{"formula": "non-crystalline In–Ga–Zn oxide with [In]:[Ga]:[Zn] = 1:4:1", "case": "O atom (bonded to 1 In and 2 Ga; to 1 In and 3 Ga without the defect; 3.74 Å from the defect) at interstitial H (charge -1; as a hydroxyl; nearest metals Ga at 2.4 Å, Ga at 2.4 Å, Ga at 2.4 Å, Ga at 2.5 Å and Ga at 2.8 Å)", "xc": "r2SCAN meta-GGA", "remark": "not checked against measurements; a learned potential made the glass; it may ionize in a larger cell; metals trap two of the electrons, and in HSE06 such forms are almost never as stable as charge +1; without the cell's charged background, about 0.2 eV higher per unit of positive charge; with the core hole its sign may differ", "O 1s binding energy shift in the initial-state approximation, relative to the O mean in the pristine film [eV]": -0.30, "defect-induced initial-state shift in the O 1s binding energy of the same atom [eV]": -0.81}
{"formula": "amorphous In-Ga-Zn oxide (In:Ga:Zn = 1:3:2)", "case": "O atom (bonded to 1 In, 1 Ga and 1 Zn; 3.75 Å from the defect) at an O vacancy (charge +2; the missing O was bonded to 3 Ga; nearest metals Ga at 2.3 Å, Ga at 2.6 Å, Ga at 2.8 Å, Ga at 2.8 Å and Zn at 2.9 Å)", "xc": "r2SCAN meta-GGA", "remark": "not checked against measurements; a learned potential made the glass; without the cell's charged background, about 0.2 eV higher per unit of positive charge; with the core hole its sign may differ", "O 1s binding energy shift in the initial-state approximation, relative to the O mean in the pristine film [eV]": -0.02, "defect-induced initial-state shift in the O 1s binding energy of the same atom [eV]": 0.13}
{"formula": "amorphous In-Ga-Zn oxide (In:Ga:Zn = 1:1:2)", "case": "O atom (bonded to 4 In; 2.77 Å from the defect) at an O vacancy holding one H (charge +1; as H on metal; the missing O was bonded to 2 In and 2 Zn; nearest metals Zn at 1.8 Å, In at 2.1 Å, In at 2.3 Å, Zn at 2.5 Å and In at 3.1 Å)", "xc": "r2SCAN meta-GGA", "remark": "not checked against measurements; a learned potential made the glass; without the cell's charged background, about 0.2 eV higher per unit of positive charge; with the core hole its sign may differ", "O 1s binding energy shift in the initial-state approximation, relative to the O mean in the pristine film [eV]": 0.01, "defect-induced initial-state shift in the O 1s binding energy of the same atom [eV]": 0.33}
{"formula": "a-InGaZnO4 model prepared by cooling at 270 K/ps", "case": "O atom (bonded to 2 In and 1 Ga; 2.87 Å from the defect) at an O vacancy holding one H (charge +1; as H on metal; the missing O was bonded to 1 In, 1 Ga and 1 Zn; nearest metals Ga at 2.0 Å, In at 2.1 Å, Zn at 2.7 Å, In at 3.1 Å and Ga at 3.4 Å)", "xc": "r2SCAN meta-GGA", "remark": "not checked against measurements; a learned potential made the glass; without the cell's charged background, about 0.2 eV higher per unit of positive charge; with the core hole its sign may differ", "O 1s binding energy shift in the initial-state approximation, relative to the O mean in the pristine film [eV]": 0.10, "defect-induced initial-state shift in the O 1s binding energy of the same atom [eV]": 0.10}
{"formula": "non-crystalline In–Ga–Zn oxide with [In]:[Ga]:[Zn] = 1:2:1", "case": "O atom (bonded to 1 In and 2 Ga; 3.03 Å from the defect) at an O vacancy holding one H (charge -1; as H on metal; the missing O was bonded to 1 In, 2 Ga and 1 Zn; nearest metals Zn at 1.8 Å, In at 2.2 Å, Ga at 2.4 Å, Ga at 3.1 Å and Zn at 3.4 Å)", "xc": "r2SCAN meta-GGA", "remark": "not checked against measurements; a learned potential made the glass; it may ionize in a larger cell; metals trap two of the electrons, and in HSE06 such forms are almost never as stable as charge +1; without the cell's charged background, about 0.2 eV higher per unit of positive charge; with the core hole its sign may differ", "O 1s binding energy shift in the initial-state approximation, relative to the O mean in the pristine film [eV]": 0.20, "defect-induced initial-state shift in the O 1s binding energy of the same atom [eV]": 0.34}
{"formula": "amorphous InGaO_x (In/Ga = 3/1)", "case": "O atom (bonded to 1 In and 2 Ga; 3.04 Å from the defect) at an O vacancy (charge 0; the missing O was bonded to 1 In and 2 Ga; nearest metals Ga at 1.6 Å, Ga at 1.9 Å, In at 2.0 Å, Ga at 3.2 Å and In at 3.2 Å)", "xc": "r2SCAN meta-GGA", "remark": "not checked against measurements; a learned potential made the glass; with the core hole its sign may differ", "O 1s binding energy shift in the initial-state approximation, relative to the O mean in the pristine film [eV]": -0.16, "defect-induced initial-state shift in the O 1s binding energy of the same atom [eV]": -0.03}
{"formula": "non-crystalline In–Ga–Zn oxide with [In]:[Ga]:[Zn] = 3:1:2", "case": "O atom (bonded to 2 In and 1 Ga; 2.92 Å from the defect) at an O vacancy holding one H (charge -1; as H on metal; the missing O was bonded to 3 In and 1 Zn; nearest metals In at 1.7 Å, In at 2.1 Å, In at 2.5 Å, In at 2.7 Å and Zn at 3.7 Å)", "xc": "r2SCAN meta-GGA", "remark": "not checked against measurements; a learned potential made the glass; it may ionize in a larger cell; metals trap two of the electrons, and in HSE06 such forms are almost never as stable as charge +1; without the cell's charged background, about 0.2 eV higher per unit of positive charge; with the core hole its sign may differ", "O 1s binding energy shift in the initial-state approximation, relative to the O mean in the pristine film [eV]": -0.46, "defect-induced initial-state shift in the O 1s binding energy of the same atom [eV]": 0.10}
{"formula": "amorphous In-Ga-Zn oxide (In:Ga:Zn = 2:1:1)", "case": "O atom (bonded to 1 In and 3 Zn; 3.91 Å from the defect) at interstitial H (charge +1; as a hydroxyl; nearest metals Zn at 2.5 Å, Ga at 2.5 Å, In at 2.6 Å, Ga at 2.7 Å and In at 2.8 Å)", "xc": "r2SCAN meta-GGA", "remark": "not checked against measurements; a learned potential made the glass; without the cell's charged background, about 0.2 eV higher per unit of positive charge; with the core hole its sign may differ", "O 1s binding energy shift in the initial-state approximation, relative to the O mean in the pristine film [eV]": 0.62, "defect-induced initial-state shift in the O 1s binding energy of the same atom [eV]": 0.12}
{"formula": "Ga2O3 in the amorphous state", "case": "O atom (neighbours Ga at 1.83 Å (which has 4 O), Ga at 1.85 Å (4 O), Ga at 2.10 Å (5 O); 3.38 Å from the defect) at an O vacancy holding one H (charge +1; as H on metal; the missing O was bonded to 3 Ga; nearest metals Ga at 1.8 Å, Ga at 1.9 Å, Ga at 2.4 Å, Ga at 3.3 Å and Ga at 3.6 Å)", "xc": "r2SCAN meta-GGA", "remark": "not checked against measurements; a learned potential made the glass; without the cell's charged background, about 0.2 eV higher per unit of positive charge; with the core hole its sign may differ", "O 1s binding energy shift in the initial-state approximation, relative to the O mean in the pristine film [eV]": 0.29, "defect-induced initial-state shift in the O 1s binding energy of the same atom [eV]": 1.01}
{"formula": "non-crystalline In–Ga–Zn oxide with [In]:[Ga]:[Zn] = 1:1:4", "case": "O atom (bonded to 1 Ga and 3 Zn; 2.67 Å from the defect) at an O vacancy (charge +2; the missing O was bonded to 1 In and 3 Zn; nearest metals Zn at 2.4 Å, Zn at 2.4 Å, Zn at 2.4 Å, In at 2.6 Å and Zn at 3.1 Å)", "xc": "r2SCAN meta-GGA", "remark": "not checked against measurements; a learned potential made the glass; includes a lasting rearrangement of the glass; without the cell's charged background, about 0.2 eV higher per unit of positive charge; with the core hole its sign may differ", "O 1s binding energy shift in the initial-state approximation, relative to the O mean in the pristine film [eV]": 0.51, "defect-induced initial-state shift in the O 1s binding energy of the same atom [eV]": 0.23}
{"formula": "amorphous In-Ga-Zn oxide (In:Ga:Zn = 4:2:3)", "case": "O atom (bonded to 2 Ga and 1 Zn; 2.84 Å from the defect) at interstitial H (charge +1; as a hydroxyl; nearest metals Zn at 2.4 Å, In at 2.5 Å, Zn at 2.6 Å, In at 2.7 Å and Ga at 3.0 Å)", "xc": "r2SCAN meta-GGA", "remark": "not checked against measurements; a learned potential made the glass; without the cell's charged background, about 0.2 eV higher per unit of positive charge; with the core hole its sign may differ", "O 1s binding energy shift in the initial-state approximation, relative to the O mean in the pristine film [eV]": 0.57, "defect-induced initial-state shift in the O 1s binding energy of the same atom [eV]": 0.13}
{"formula": "non-crystalline In–Ga–Zn oxide with [In]:[Ga]:[Zn] = 2:2:1", "case": "O atom (bonded to 1 In, 2 Ga and 1 Zn; 2.56 Å from the defect) at interstitial H (charge +1; as a hydroxyl; nearest metals Ga at 2.3 Å, Ga at 2.3 Å, Zn at 2.4 Å, Zn at 2.5 Å and In at 2.6 Å)", "xc": "r2SCAN meta-GGA", "remark": "not checked against measurements; a learned potential made the glass; includes a lasting rearrangement of the glass; without the cell's charged background, about 0.2 eV higher per unit of positive charge; with the core hole its sign may differ", "O 1s binding energy shift in the initial-state approximation, relative to the O mean in the pristine film [eV]": 0.09, "defect-induced initial-state shift in the O 1s binding energy of the same atom [eV]": -0.08}